Computed values

gaseous Mo(NtBu), name: (tert-butylimido)molybdenum by PBE0-D3(BJ)//ωB97X-D3(BJ) (remark: a ground state's spin is unsure) => electronic energy of the S = 2 state relative to the S = 1 state -0.17 eV